Calculated properties

According to r2SCAN, from the Fermi surface, NdRh2Al10 [Cmcm] has an average plasma frequency of 2.72 eV. Experimentally, KAlSi3O8 (P-1) has a thermal conductivity of 2.49 W/(m K) (microcline, polycrystal, 298 K). According to Slack's formula on r2SCAN's elastic constants, microcline KAlSi3O8 has a lattice thermal conductivity estimated with the Slack equation at 300 K of 1.9 W/m·K.